Computed values

Within harmonic transition-state theory on rev-vdW-DF2, the reaction Ru(CH3CH(CH2)CH3)Cl(CO)3* → Ru(CH3C(CH2)CH3)Cl(CO)3* + H* on Al-terminated RuAl(100) (remark: this method missed its lab check on barriers; the barrier may be too low, as DFT didn't follow the whole path; a much lower path may exist; no saddle was found on the path) is found to have a log10 of the forward rate constant in s⁻¹ (200 °C) of 0.4, a log10 of the forward rate constant in s⁻¹ (300 °C) of 2.6, a log10 of the forward rate constant in s⁻¹ (400 °C) of 4.2 and a log10 of the backward rate constant in s⁻¹ (300 °C, per site at unit coverages) of 5.2.

Within ωB97M-V/SMD//B3LYP-D4, the aqueous-phase H2O2 oxidation of the Si-Si bond in SiF2-Si on a silicon (100) surface modeled by an edge of a ten-atom silicon cage with H termination (3 further explicit waters, etchant at 1 mol/L, multistep oxidation) (remark: this method missed its lab check; the change with temperature is unreliable) is found to have a Gibbs energy barrier at 80 °C (largest rise from the reactants or any minimum reached first) of 69.1 kJ/mol and a log10 of the Eyring rate per bond in s⁻¹ (80 °C, 1 mol/L of etchant) of 2.6.

Within PBEsol, the band of the torsion of CH3 bonded to N (mixed with the skeletal bend at Si bonded to two C, N and O; the higher in wavenumber of 2 such; one mode per cell) at the reacting site after the step O-H* + SiMe2(NMe2)2 → O-SiMe2(NMe2)* + HNMe2 on hydroxylated monoclinic HfO2(-111), with 2.3 terminal OH and 2.3 bridging OH per nm² (1.3 nm² cell) (remark: such values missed their lab check in r2SCAN+rVV10; the product may have lower forms) is found to have a harmonic wavenumber of 322 cm-1.

Within HSE06 on r2SCAN geometries, an O atom (neighbours Ga at 1.89 Å (which has 4 O), In at 2.22 Å (5 O), In at 2.22 Å (6 O), In at 2.27 Å (5 O); 2.71 Å from the defect) at an O vacancy (charge +1; the missing O was bonded to 2 In and 2 Zn; nearest metals Zn at 1.8 Å, In at 2.0 Å, Zn at 2.1 Å, In at 2.4 Å and Ga at 3.4 Å) in a-InGaZnO4 cooled at a rate of 270 × 10¹² K/s (remark: a learned potential made the glass; it may ionize in a larger cell; this form is never the stable one in HSE06) is found to have a net s spin on the atom (in its PAW sphere) of 0.008 electrons and a net p spin on the atom (in its PAW sphere) of 0.037 electrons.

the surface reaction CHCO_ads → CH_ads + CO_ads over Ru(10-15) was studied in rev-vdW-DF2 (remark: not checked against measurements), where its reaction energy (each species adsorbed separately) equals -0.79 eV.

Within r2SCAN-D4//ωB97X-D3(BJ), the gas-phase dissociative ionization e⁻ + nBuSH → CH3CH2CH2CHSH + H⁺ + 2 e⁻ (parent molecule: 1-butanethiol) (remark: not checked against measurements) is found to have a thermochemical threshold energy at 0 K of 17.33 eV.

Within PBE0-D3(BJ) on r2SCAN+rVV10 geometries, the reaction Si-O + NH3 → Si-NH2 + H-O of one molecule with one Si-O bond in phosphosilicate glass with one P to eight Si (modelled as Si32P4O74) (at one 1.61 Å bond picked as typical, with the attacked Si bonded to 4 O, and the leaving O to 2 Si at an angle of 156° to the bond) (remark: the same calculation in r2SCAN+rVV10 missed its lab check on reaction energies; the glass is a bond-switching model; other bonds change too; the attacked bond doesn't fully break) is found to have a reaction energy (from the free gas and the empty glass, negative if favourable) of 0.75 eV.

the gas-phase dissociative electron attachment e⁻ + SMe → H2CS⁻ + H (parent molecule: methanethiyl radical) was studied in r2SCAN-D4//ωB97X-D3(BJ) (remark: not checked against measurements), where its thermochemical threshold energy at 0 K equals 1.62 eV.

Within r2SCAN + a Boltzmann size-effect model, half-Heusler MgPdSb ((001) top surface, current along [110], single crystal with fully diffuse surfaces) (remark: not checked against measurements; its bulk resistivity comes from a calculation that missed its lab check) is found to have a square-wire resistivity at 295 K (5 nm wide) of 34.7 μΩ cm, a square-wire resistivity at 295 K (10 nm wide) of 22.0 μΩ cm and a square-wire resistivity at 295 K (20 nm wide) of 15.7 μΩ cm.

Ti migration by the vacancy mechanism in TiB2 [P6/mmm] (self-diffusion, rich limits set by the pure elements or spontaneous vacancies, ignoring other compounds) was studied in r2SCAN (remark: this method missed its lab check; may not be converged with the cell's size; diffusion in real samples may be far faster), where its activation energy of diffusion with equilibrium vacancies (Ti-rich) equals 11.27 eV and its activation energy of diffusion with equilibrium vacancies (B-rich) equals 7.90 eV.

Within transition-state theory on r2SCAN+rVV10, tetrakis(tert-butoxo)hafnium adsorbed on a full inhibitor layer of (dimethylamino)trimethylsilane (bound by SiMe3(NMe2) → SiC5H14N* + ½ H2; 2.0 per nm²) on bare W(110) slab (1.48 nm² cell) (remark: not checked against measurements; with estimated vibrations) is found to have a log10 of the rate constant of molecular desorption in s⁻¹ (150 °C) of 12.9.

A C atom (bonded to H, N and C; one of 2 alike) of intact adsorbed pyridine on bare AlN(10-10) surface (coverage 1.08 per nm²) was studied in r2SCAN ΔSCF on r2SCAN+rVV10 geometries (remark: not checked against measurements; less sure, as electrons probably drifted into a level that the hole pulls down), where its core-level C 1s binding-energy shift (relative to C bonded to H, N and C in gaseous pyridine) equals -0.04 eV and its final-state (screening) part of the C 1s shift (relative to C bonded to H, N and C in gaseous pyridine) equals -1.48 eV.

The band of the O-H stretch of OH bonded to Si (2 modes per cell) at the reacting site before the step O-H* + SiH2I2 → O-SiH2I* + HI on amorphous SiO2 with 4.1 OH per nm² (1.5 nm² cell) was studied in rev-vdW-DF2 (remark: not checked against measurements; one small patch, and a learned potential made the glass), where its infrared intensity (per cell, field normal to the surface) equals 61 km/mol.

Hf0.5Zr0.5O2:Mg (Pca2₁, 3.12% cation-site substitution, 1.56% of O sites vacant for charge balance) ((001) film at +2% biaxial strain, one quasi-random Zr16Hf15MgO63 cell, single domain, axis 1 the long one and 3 along the polarization as counted from fluorite) was studied in LDA (remark: not checked against measurements), where its piezoelectric constant e33 equals -2.01 C/m², its piezoelectric constant e31 equals -2.07 C/m², its piezoelectric constant e32 equals -1.69 C/m², its piezoelectric constant e15 equals -0.40 C/m² and its piezoelectric constant e24 equals 0.57 C/m².

Within HSE06-D3(BJ)//r2SCAN+rVV10 with a CCSD(T) cluster correction, the reaction H(g) + Cl* → HCl(g) (abstraction by a radical) at a surface Si atom on Cl-covered Si(001)-2×1, strained by −3.0% in its plane (2.22 nm² cell) (remark: not checked against measurements) is found to have an adsorption energy before reaction (negative if bound) of -0.02 eV, a reaction energy (from the separated reactants to the separated products) of -0.38 eV, a reaction energy (from the separated reactants to the adsorbed products, before desorption) of -0.57 eV and a desorption energy of the gaseous product of 0.19 eV.

the reaction MoCp(CO)* → Mo(Cp)* + CO* on Mo(110) was studied in harmonic transition-state theory on rev-vdW-DF2 (remark: this method missed its lab check on barriers; close to its periodic image, so may depend on the cell's size), where its log10 of the forward rate constant in s⁻¹ (200 °C) equals 1.7, its log10 of the forward rate constant in s⁻¹ (300 °C) equals 3.9 and its log10 of the forward rate constant in s⁻¹ (400 °C) equals 5.5.